Within r2SCAN+rVV10, the random-alloy phase of Pb₀.₈₇₅Fe₀.₁₂₅S (Fm-3m) is found to have a formation energy per atom of -0.6 eV/atom.
Within r2SCAN, a (100)-oriented surface of L10 FePt (top layer Fe, then Pt) is found to have an electron work function of 3.9 eV.
Within r2SCAN, the H–H complex (Hᵢ–Hᵢ) in monoclinic ZrO₂ is found to have an association energy for (Hᵢ–Hᵢ)•• formed from Hᵢ• + Hᵢ• (positive = bound) of -0.12 eV, an association energy for (Hᵢ–Hᵢ)× formed from Hᵢ′ + Hᵢ• (positive = bound) of 0.92 eV and an association energy for (Hᵢ–Hᵢ)′′ formed from Hᵢ′ + Hᵢ′ (positive = bound) of -0.07 eV.
Within r2SCAN+rVV10 with HSE06 band edges, a substitutional Cr impurity at the As site (Cr(As)) in Ag₃AsSe₄ (Pmn2₁) (in the growth that favours it most) is found to have a formation energy with the Fermi level at midgap of 1.29 eV.
Within HSE06, the C–C complex (C(Al)–C(Al)) in sapphire (Al₂O₃) (remark: C_Al–C_Al(-6) may not be converged; the host may rearrange around C_Al(-3)) is found to have an association energy for (C(Al)–C(Al))′′′′′′ formed from C(Al)′′′ + C(Al)′′′ (positive = bound) of 3.03 eV.
Within r2SCAN, a (100)-oriented surface of TmRuB₂ (Pnma) (top layer Ru, then 2 B) is found to have a surface energy σ of 2.5 J/m².
Within r2SCAN with HSE06 band edges, substitutional thulium on the silver site in β-AgVO3 (Cm, #8) (2a site at (0.3, 0, 0.91)) (remark: further charges may be stable) is found to have a 0–0 transition energy for hole capture starting from charge state +1 of 1.95 eV, a Franck–Condon shift for hole capture at charge +1 of 0.31 eV, a mean phonon energy Eph for capture of a hole by the +1 charge state of 75 meV, a lower bound on the Huang–Rhys factor S for hole capture in charge state +1 of 4.1, a classical barrier for nonradiative hole capture in charge state +1 of 2.22 eV and a vertical emission energy for radiative hole capture by the +1 state of 1.65 eV.
Within r2SCAN, a (010)-oriented surface of Ca₂PN₃ (Cmce) (top layer Ca, then N, from the bulk band edges) is found to have an electron affinity (EA) of -0.7 eV.
A substitutional Cr impurity at the Mg site (Cr(Mg)) in MgZn₂O₃ (Imm2) was studied in r2SCAN with HSE06 band edges (remark: further charges may be stable), where its (+2/+1) charge transition level above the VBM equals 1.89 eV, its (+2/+1) charge transition level below the CBM equals 1.31 eV, its (+1/0) charge transition level above the VBM equals 3.19 eV and its (+1/0) charge transition level below the CBM equals 0.01 eV.
Within RPA+ on r2SCAN's orbitals, migration of the Ga(Si)–V(Si) pair in Si (charge state 0, unpaired electrons: 1) (remark: r2SCAN's gap at that k-point is only 0.24 eV in one structure, and the RPA is unsure at small gaps; The program warned of lost_moment and saved_state_not_lowest; this method missed its lab check) is found to have a three-dimensional diffusion barrier of 1.32 eV.
NbBSe (R-3m) was studied in r2SCAN+rVV10, where its strain ε of the layer when freed from the bulk equals 0.0 %, its bulk interlayer spacing equals 9.94 Å and its shortest distance between atoms in adjacent layers equals 3.75 Å.
Within r2SCAN, the (010) surface of GeO2 (Pna21) (ending in O over Ge, O and O) is found to have a filled surface-state position with respect to the VB maximum of 1.58 eV and an isotropic part of the surface stress tensor (positive for tension) of 0.4 N/m.
A (001)-oriented surface of VOF₃ (P2₁/c) (top layer F, then O, from the bulk band edges) was studied in r2SCAN+rVV10, where its valence band maximum below the vacuum level equals 10.2 eV.
A (100)-oriented surface of Hf₃Ga₂Sb (Pbcm) (top layer Sb, then Hf) was studied in r2SCAN, where its vertical relaxation of surface antimony (negative towards the centre of the slab) equals 0.14 Å.
A substitutional Al impurity at the Zr site (Al(Zr)) in tetragonal SrZrO₃ (I4/mcm) (in the growth that favours it most) was studied in r2SCAN with HSE06 band edges (remark: The perfect crystal gains by a distortion that a defect or a carrier set off in another calculation, so it is probably unstable at 0 K, and these numbers are for the undistorted form), where its formation energy with the Fermi level at midgap equals 0.19 eV.
A (110)-oriented surface of BaCaCo₂F₈ (P-1) (top layer 2 F, then F, from the bulk band edges) was studied in HSE06, where its valence band maximum below the vacuum level equals 7.2 eV.